DFT results

Ag5Cu4 (010) surface (Fmm2), 5.9 Å thin film by EAM (force field) => surface energy γ 0.97 J/m^2
TiIrP (10-10) surface (P-62m), 10.7 Å thin film by DFT (PBEsol) => surface energy γ 2.49 J/m^2
ordered LaP0.5As0.5 (11-20) surface (R-3m), 6.4 Å thin film by PET-OMat-S (machine-learned potential) => surface energy γ 1.17 J/m^2
AlSb (001) surface (P4_2/mnm), 10.9 Å thin film by DFT (PBEsol) => surface energy γ 0.53 J/m^2
Ba8Ca (100) surface (I4/mmm), 12.8 Å thin film by HSE12s (remark: doubtful: it includes the strain energy of another functional's geometry) => surface energy γ 0.37 J/m^2
CsPb2Cl5 (100) surface (Immm), 6.5 Å thin film by HSE06 hybrid DFT => surface energy γ 0.19 J/m^2
TiNiAl2 (Cmcm), (001) surface, 15.6 Å film by DFT-LDA (remark: doubtful: it includes the strain energy of another functional's geometry) => surface energy γ 2.46 J/m^2
Sc5Bi (010) surface (Cmmm), 7.0 Å thin film by WC (remark: doubtful: it includes the strain energy of another functional's geometry) => surface energy γ 1.66 J/m^2
Ti8AlSb2 (001) surface (C2/m), 12.7 Å thin film by r2SCAN meta-GGA (remark: doubtful: it includes the strain energy of another functional's geometry) => surface energy γ 1.42 J/m^2
CrRu2Zn (110) surface (P4/mmm), 6.1 Å thin film by r2SCAN meta-GGA => surface energy γ 2.49 J/m^2
BaPd2Au (10-10) surface (R-3m), 6.7 Å thin film by optB88-vdW (remark: doubtful: it includes the strain energy of another functional's geometry) => surface energy γ 1.12 J/m^2
CuP2 (001) surface (P2_1/c), 10.3 Å thin film by DFT (PBEsol) => surface energy γ 1.33 J/m^2
BaRhPt2Ga4 (10-10) surface (R-3m), 6.1 Å thin film by r2SCAN meta-GGA => surface energy γ 1.16 J/m^2
CdO (101) surface (I4/m), 10.4 Å thin film by DFT-LDA (remark: doubtful: it includes the strain energy of another functional's geometry) => surface energy γ 0.59 J/m^2; vs observed: CdO (Fm-3m): mean surface energy = 0.5 J/m² (rough surface enthalpy from heat of dissolution of powder, heat of solution calorimetry)
Pb2SnSeTe2 (P3m1), (11-20) surface, 4.4 Å film by PET-MAD-S 1.6 (machine-learned potential) => surface energy γ 0.20 J/m^2
La8PtAu2 (110) surface (C2/m), 10.0 Å thin film by PET-MAD-S 1.6 (machine-learned potential) => surface energy γ 0.76 J/m^2
Y2ZnSn (010) surface (P2_1/m), 8.4 Å thin film by r²SCAN+rVV10 => surface energy γ 1.31 J/m^2
CdZn2Se3 (010) surface (Cc), 12.3 Å thin film by mBEEF (remark: doubtful: it includes the strain energy of another functional's geometry) => surface energy γ 0.32 J/m^2
Ni2CuGe4 (R-3m), (10-11) surface, 9.8 Å film by BEEF-vdW (remark: doubtful: it includes the strain energy of another functional's geometry) => surface energy γ 0.83 J/m^2
BaNi2Si (Pmmn), (100) surface, 10.0 Å film by r2SCAN meta-GGA => surface energy γ 1.12 J/m^2
SrPdSi (001) surface (P2_13), 6.5 Å thin film by vdW-DF (remark: doubtful: it includes the strain energy of another functional's geometry) => surface energy γ 1.02 J/m^2
MnFeNiGa (110) surface (F-43m), 4.0 Å thin film by HSE06 hybrid DFT (remark: doubtful: it includes the strain energy of another functional's geometry) => surface energy γ 0.78 J/m^2
Ni5Ga6 (001) surface (Immm), 5.9 Å thin film by HSE06 hybrid DFT (remark: doubtful: it includes the strain energy of another functional's geometry) => surface energy γ 1.28 J/m^2
Sr2ZrO4 (010) surface (Pbam), 5.1 Å thin film by r2SCAN meta-GGA => surface energy γ 1.31 J/m^2